Ga1 Ir1 S1(0 1 1) (Pmn2_1) (half a plane of S termination above Ga, from the bulk band edges) was studied in hybrid DFT (HSE06), where its electron affinity (EA) equals 4.10 eV.

Within hybrid DFT (HSE06), a Sc–C defect pair (Sc(Si)–C(i)) in 4H-carborundum (remark: Sc_Si–C_i(+3) can rearrange into a lower defect; Sc_Si–C_i(+3) may not be converged) is found to have a charge-state transition level (3+/1+) referenced to the VBM of 0.07 eV and a charge-state transition level (3+/1+) under the CBM of 3.07 eV.

Ag1 S2 Sc1(10-11) (P-3m1) (half a plane of Ag termination above S) was studied in DFT (r2SCAN), where its surface energy equals 0.49 J m⁻².

Within r²SCAN+rVV10, Ba1 Bi1 Pd2 Sn1(1 0 0) (P2_1/m) (Pd termination above BaBi) is found to have a surface energy of 0.97 J m⁻².

Within DFT (r2SCAN), a self-trapped electron polaron in dicalcium germanide (Ca2Ge) (Pnma) (remark: no self-trapped carrier was found) is found to have a polaron self-trapping energy of 0.00 eV.

Fe1 Pd3 Pt4(1 0 1) (I4/mmm) (half a plane of Pd termination above Pt, Pd and Pt and, on the other side, half a plane of Pd termination above Pt and Fe) was studied in DFT (r2SCAN), where its averaged surface energy E_surf equals 2.12 J m⁻² and its average isotropic surface stress (positive = tensile) equals 2.4 N/m.

Within DFT (r2SCAN), Mo5 V1 W2(1 1 0) (I4/mmm) (W2Mo2 termination above VMo3 and, on the other side, VMo3 termination above W2Mo2) is found to have an averaged surface energy E_surf of 3.16 J m⁻² and an average isotropic surface stress (positive = tensile) of 3.2 N/m.

A neutral O vacancy in Cu2 La2 O5 (Pbam) (4g site at (0.21, 0.4, 0), under O-rich conditions) was studied in DFT (r2SCAN), where its formation energy without structural relaxation equals 3.63 eV and its change in net magnetisation equals 0.0 Bohr magnetons.